## CaLa4N4 (calcium lanthanum nitride) in I4/m, #87, (001)-oriented surface, t_film = 7.9 Å
PBEsol results
work function φ: 2.25 eV

## Rh-Co-Pt compound RhCo3Pt, slab model of the (11-20) surface, thickness t ≈ 8 Å
HSE06 results
work function φ: 4.41 eV

## Ti-Co compound TiCo3 in R-3m, #166, (0001)-oriented surface, t_film = 6.1 Å
BEEF-vdW results
remark: doubtful
work function φ: 4.93 eV

## CoSb2O3Br2, Pb substituting for Sb in a sheet, 12.5% Pb
vdW-DF2 results
remark: not the ground state; doubtful
work function φ: 6.03 eV